Simulation summary

Formula & Functional & Remark & E_f(q = 0), μ_Re = μ(hcp Re), μ_Mo = μ(bcc Mo) [eV] \\
\hline
Re_Mo substitutional impurity in unsupported Janus monolayer MoSSe with 2H structure & r²SCAN+rVV10 & not checked against measurements & 1.90 \\